Calculated properties

## 4H-carborundum (P63mc, hexagonal), point defect Ag(Si), 4H polytype, hexagonal (h) Si site, neutral, 3 unpaired electrons, 1e20 defects/cm³, averaged over directions
PBEsol (partly with r²SCAN force constants) + T-matrix and Boltzmann transport results
remark: the same calculation in r2SCAN missed its lab check; leaves out scattering by the defect's spin or reorientation; from a small supercell, whose images affect the defect strongly
κ_L (300 K, defect mass perturbation only): 169 W/m-K
κ_L (300 K, defect IFC perturbation only): 233 W/m-K

## Al2O3 on the Ga-terminated (001) face of GaAs, model's 23 Al atoms bonded to four O in the amorphous Al2O3 in a stack
PBEsol on HSE06 geometries results
remark: atoms' shifts narrowly missed their lab check; one small model of the interface; the frozen core made Al's shifts 12% off in test molecules
mean initial-state Al 2p binding energy shift relative to the average in the amorphous Al2O3 interior: -0.17 eV
min. initial-state Al 2p CLS (vs. a-Al2O3 interior average): -1.36 eV
maximum initial-state Al 2p XPS chemical shift, measured from the mean peak position inside the amorphous Al2O3: 0.47 eV

## the gas-phase reaction Al(N(CH3)2)2(MeCp) → AlH(N(CH3)2)2 + cyclo[C(CH2)CHCHCHCH]
CCSD(T)//PBE0-D3(BJ) results
remark: the same calculation in ωB97M-V missed its lab check on main-group barriers; a bond opens before this saddle, over an unknown barrier
single-step activation enthalpy at 298 K: 205.2 kJ mol⁻¹

## tricarbonyl(1,3-cyclohexadiene)ruthenium adsorbed on amorphous Si3N4 with 4.3 NH2 and 4.3 NH per nm², coverage 0.86 per nm², intact
r²SCAN+rVV10 results
remark: one small patch, and a learned potential made the glass; the surface is metastable, as it has a lower form
E_def(surface): 0.02 eV
adsorbate deformation energy: 0.01 eV
interaction energy of adsorbate and substrate frozen in their adsorbed geometries: -0.82 eV
non-local dispersion part of the adsorption energy: -0.50 eV

## gas-phase dissociative ionization e⁻ + Si(NMe2)(OH) → Si(OH) + NMe2⁺ + 2 e⁻
ωB97M-V//ωB97X-D3(BJ) results
remark: not checked against measurements; a ground state's spin is unsure; the ion is taken intact, though it has a lower isomer
0 K thermochemical threshold energy: 12.86 eV

## adsorbed In cluster of size n = 3 on Si(111) whose top Si atoms each carry one H, lowest form found, unreacted with the surface
r²SCAN+rVV10 results
remark: this method missed its lab check; rests on an intact structure that is metastable against reacting with the surface
energy released per atom when isolated adatoms aggregate into the cluster (positive if exothermic): 0.48 eV
adatom detachment energy (one atom, final state an isolated adatom): 0.89 eV
cluster binding energy per atom with respect to atoms in vacuum (> 0 if bound): 1.24 eV

## Σ3 (112) symmetric tilt grain boundary about the [1-10] axis in CsCl-type NiAl, with Zn substituting for Al, 2.49 solute atoms per nm²
LAK + Landauer transport results
remark: the same calculation in r2SCAN missed its lab check on pure metals' clean boundaries; may not be converged
solute-induced increase in specific grain boundary resistance: 0.013 fΩ m²
ASR (area-specific resistance): 0.319 fΩ m²
mean probability of electron backscattering at the interface: 25.0 %
conductance per area from the Landauer formula: 0.7838 ×10¹⁵ S/m²

## Li + Hf system (two neutral atoms in free space), lowest electronic state found, classical scattering by the repulsive part of the potential, by centre-of-mass energy
scalar-relativistic Hartree-Fock results
remark: not checked against measurements
diffusion cross-section Q⁽¹⁾ at E = 100 eV: 2.18 Å²
diffusion cross-section Q⁽¹⁾ at E = 300 eV: 1.14 Å²
diffusion cross-section Q⁽¹⁾ at E = 1000 eV: 0.507 Å²
diffusion cross-section Q⁽¹⁾ at E = 3000 eV: 0.214 Å²

## isolated Cu adatom on Ru(0001) whose top layer contains Ta at a fraction of 1/4
r²SCAN+rVV10 results
remark: this method missed its lab check on metal adatoms; the added element's arrangement is assumed
E_ads (vs. isolated atom, negative = bound): -3.897 eV

## substrate-free ultrathin HfO2 film (polar orthorhombic Pmn21 parent phase, (101) orientation, 6 cation layers), indexed on a 3.4 × 5.1 × 3.8 Å cell, 1×2 cell, with 1 × (O²⁻ added on the positive face and O²⁻ taken off on the negative face) per 52 Å² cell
one-shot HSE06 on r²SCAN+rVV10 orbitals and geometries results
remark: not checked against measurements; it may have no barrier to the lower form; only metastable; the k-mesh can miss a band edge
ionization potential of the positively poled surface: 8.60 eV
IE of the P⁻ face: 8.03 eV
electron affinity (positive polarization face): 3.75 eV
electron affinity (EA) on the face with negative polarisation charge: 3.19 eV
calculated electronic band gap (counting any surface states): 4.84 eV

## bare TiN(100) surface, reaction [C2H6N]* + RuCp2 → C5H5* + [C2H6N]Ru(C5H5) (RuCp2 = bis(cyclopentadienyl)ruthenium) at a full inhibitor layer of bis(dimethylamino)dimethylsilane (bound by SiMe2(NMe2)2 → SiC4H12N* + C2H6N*; 1.1 per nm²), 1.78 nm² cell
rev-vdW-DF2//r²SCAN+rVV10 results
remark: not checked against measurements; a structure isn't fully relaxed; from a constrained structure, not a true saddle; its electronic state is in doubt
activation barrier relative to the adsorbed state: 3.64 eV

## pristine α-quartz SiO2(0001) reconstructed to close the surface with siloxane bridges, reaction BCl3 → BCl2* + Cl* (dissociative adsorption), 1.44 nm² cell
HSE06-D3(BJ)//r²SCAN+rVV10 results
remark: r2SCAN+rVV10 missed its lab check on barriers; may be largely strain
activation energy E_a measured from the adsorbed state: 3.48 eV
TS energy relative to isolated reactants: 3.07 eV
ΔE‡_rev: 0.45 eV
overall barrier height, max(E_j − E_i) over all states i and later states j: 3.48 eV

## reaction cyclo[CH2CH2CH2CHCHCH]* → chd* + H* on Si-terminated C54-TiSi2(111), chd: 1,3-cyclohexadiene
optB88-vdW//rev-vdW-DF2 results
remark: the same calculation in rev-vdW-DF2 missed its lab check
activation energy (E_a) relative to the adsorbed reactant state: 0.95 eV

## gas-phase dissociative electron attachment e⁻ + IrCp(NMe3) → Ir(NMe3)⁻ (as loosely held pieces) + Cp
r²SCAN-D4//ωB97X-D3(BJ) results
remark: not checked against measurements
0 K thermochemical threshold energy: 2.95 eV

## wurtzite aluminium nitride, point defect Cl(N), charge -1, spin 1/2, about Cs symmetry, nucleus: Al with 4 N at 1.92 to 2.03 Å, 2.69 Å from the atom with the most spin
r²SCAN on HSE06 geometries results
local spin population from Voronoi analysis: -0.017 electrons

## amorphous InGaZnO4 with a surface OH density of 6.9 nm⁻², surface In atom (bonded to 5 O; 1.4 Å below the surface's top heavy atom)
r²SCAN+rVV10 results
remark: one small patch, and a learned potential made the glass; the surface is metastable, as it has a lower form
shortest In–O bond: 2.05 Å
maximum bond distance r_max(In–O): 2.23 Å

## Nb + Lu system (two neutral atoms in free space), lowest electronic state found, head-on collision, by centre-of-mass energy
scalar-relativistic PBE0 results
remark: not checked against measurements
distance of closest approach r_0 at E = 1000 eV: 0.696 Å
distance of closest approach r_0 at E = 3000 eV: 0.515 Å

## bare RuAl(110), surface Ru atom (bonded to 6 Al and 4 Ru, and to O and C of the adsorbate; 0.1 Å above the adsorbate-free surface's top heavy atom; one of 2 alike) beside reacted Mo(CO)6 (split into C5MoO5 (on Al and Ru) and CO (on Al and Ru)), coverage 1.00 per nm²
r²SCAN ΔSCF on r²SCAN+rVV10 geometries results
remark: its lab check passed, but had no case like this; its calibration, in a metal, may not carry over; other products may be lower
Ru 3d5/2 binding energy (referenced to the Fermi level, calibrated to one measured line): 278.89 eV

## Ge + Ba system (two neutral atoms in free space), lowest electronic state found, relative to the separate atoms
scalar-relativistic Hartree-Fock results
remark: not checked against measurements
E_int at R = 0.3 Å: 10449.9 eV
E_int at R = 0.35 Å: 7093.5 eV
E_int at R = 0.4 Å: 4930.2 eV
E_int at R = 0.45 Å: 3467.1 eV
E_int at R = 0.5 Å: 2520.8 eV
E_int at R = 0.6 Å: 1429.6 eV

## bare monoclinic ZrO2(-111), reaction HfCl4 → HfCl3* + Cl* (dissociative adsorption), 1.33 nm² cell
r²SCAN+rVV10 results
remark: not checked against measurements
reactant adsorption energy (negative if bound): -3.42 eV
reaction energy relative to the separated reactants: -3.05 eV
energy of the product at the best site found, relative to the separated reactants: -3.41 eV

## pristine Ir(111), surface Ir atom (bonded to 9 Ir, and to Si of the adsorbate; 0.1 Å above the adsorbate-free surface's top heavy atom; one of 2 alike) beside reacted SiH2I2 (split into SiH (on Ir), H (on Ir) and 2 × I (on Ir)), coverage 0.98 per nm²
r²SCAN+rVV10 results
remark: other products may be lower
d_min(Ir–Ir): 2.63 Å
longest Ir–Ir bond length: 2.82 Å
substrate–adsorbate bond distance d(Ir–Si): 2.30 Å

## amorphous In-Zn mixed oxide with a molar In-to-Zn ratio of 1:3, O atom (bonded to 4 Zn; 3.52 Å from the defect) at interstitial H (charge +1; as a hydroxyl; nearest metals Zn at 2.3 Å, Zn at 2.4 Å, Zn at 2.4 Å, Zn at 2.6 Å and Zn at 2.6 Å)
DFT (r2SCAN) results
remark: not checked against measurements; a learned potential made the glass; without the cell's charged background, about 0.2 eV higher per unit of positive charge; with the core hole its sign may differ
initial-state O 1s binding energy relative to the average for oxygen in the defect-free film: 0.35 eV
O 1s BE shift (initial state only, same atom, defective minus pristine): 0.03 eV

## amorphous form of Ga2O3, Ga atom (neighbours O at 1.81, 1.87 and 1.89 Å; H at 1.61 Å; nearest metal Ga at 3.16 Å; 1.61 Å from the defect) at an O vacancy holding one H (charge 0; as H on metal; the missing O was bonded to 3 Ga; nearest metals Ga at 1.8 Å, Ga at 1.9 Å, Ga at 2.1 Å, Ga at 3.1 Å and Ga at 3.3 Å)
HSE06 on r²SCAN geometries results
remark: not checked against measurements; a learned potential made the glass; this method's Ga and In couplings were 30 to 70% too small in two measured radicals; the isotropic part lacks core polarization; this form is never the stable one in HSE06
⁶⁹Ga isotropic HFC constant: 801 MHz
⁶⁹Ga principal hyperfine coupling (smallest in magnitude): 767 MHz
intermediate-magnitude ⁶⁹Ga A-tensor principal component: 768 MHz
⁶⁹Ga hyperfine coupling A_zz (largest-magnitude principal value): 868 MHz

## amorphous Ta2O5 network, one H2 molecule, at one cell's lowest site, centred 2.59 Å from the nearest atom of the undisturbed glass, closest contact H to O 2.36 Å
r²SCAN on r²SCAN+rVV10 geometries results
remark: not checked against measurements; a learned potential made the glass
E(host + dissolved gas) − E(host) − E(free gas): 0.03 eV

## amorphous In-Ga-Zn oxide (In:Ga:Zn = 1:3:2), O atom (bonded to 2 Ga and 1 Zn; 2.63 Å from the defect) at an O vacancy holding one H (charge -1; as H on metal; the missing O was bonded to 1 In, 1 Ga and 2 Zn; nearest metals Ga at 1.5 Å, Zn at 1.9 Å, Zn at 2.6 Å, In at 2.7 Å and Ga at 3.6 Å)
HSE06 on r²SCAN geometries results
remark: such values missed their lab check; a learned potential made the glass; it may ionize in a larger cell; metals trap two of the electrons, and in HSE06 such forms are almost never as stable as charge +1
C_Q(¹⁷O): 5.13 MHz

## hexagonal 2H-MoTe2 (P63/mmc) with Te sites 2.08% occupied by As (5.4×10²⁰ dopants/cm³), bulk layered crystal, periodic array of neutral dopants, at the undoped r2SCAN+rVV10 lattice, no spin-orbit coupling
TASK on r²SCAN+rVV10 geometries results
remark: not checked against measurements
energy shift of the top of the valence band on doping, with the cores of the host atoms lined up: 0.136 eV
unfolded spectral weight of the valence band maximum: 80 %
As-projected weight of the valence-band edge: 5.7 %
shift of the conduction band minimum on doping, referenced to the host atomic cores: 0.029 eV
CBM spectral weight: 97 %
arsenic character of the conduction band edge: 0.2 %

## amorphous SiC:H with a hydrogen content of 42 at.% (simulation cell Si40C44H60), reaction Si-H + HCl → Si-Cl + H2 of one molecule with one Si-H bond, at one 1.48 Å bond picked as typical, with the attacked Si bonded to H at 1.48, C at 1.85, C at 1.87 and C at 1.89 Å, and the leaving H to 1 Si
r²SCAN+rVV10 results
remark: this method missed its lab check on reaction energies; the glass is a bond-switching model
Gibbs free energy of reaction at 25 °C with the byproduct released to the gas phase and each gas at 1 bar: -0.52 eV
Gibbs free energy of reaction at 400 °C with the byproduct released to the gas phase and each gas at 1 bar: -0.42 eV
Gibbs free energy of reaction at 900 °C with the byproduct released to the gas phase and each gas at 1 bar: -0.31 eV

## gas-phase dissociative ionization e⁻ + InH(NMe3) → InH⁺ + NMe3 + 2 e⁻
r²SCAN-D4//ωB97X-D3(BJ) results
remark: not checked against measurements
0 K thermochemical threshold energy: 8.45 eV

## Ga-doped rutile TiO2 with 2 Ga replacing Ti and 1 O vacancy per 8 formula units, lowest arrangement found, (001) film at -2% biaxial strain, space group Cm
DFT (LDA) results
remark: not checked against measurements
deformation energy vs. the unstressed lattice: 24.9 meV per formula unit
average biaxial stress (+ tensile, − compressive): -6.8 GPa

## complex of Sn(SiH3)Cl with SiH3Cl resulting from gas-phase silyl group transfer between SnCl2 and Si2H6, singlet
PBE0-D3(BJ)//ωB97X-D3(BJ) results
remark: not checked against measurements
ΔH_298 with respect to the isolated reactants: 12.1 kJ mol⁻¹

## polar orthorhombic (Pca21) ZrO2 with Ga on 12.5% of the cation sites and Ta on 12.5% of the cation sites, stress-free, one quasi-random Zr24Ga4Ta4O64 cell
HSE06 on r²SCAN+rVV10 geometries results
remark: not checked against measurements
calculated electronic band gap (counting any defect levels): 5.16 eV

## gas-phase reaction SiCl3OCH(CH3)2 → SiCl3OC(CH3)2 + H
optB88-vdW//PBE0-D3(BJ) results
remark: not checked against measurements
enthalpy of reaction at 298 K: 388.5 kJ mol⁻¹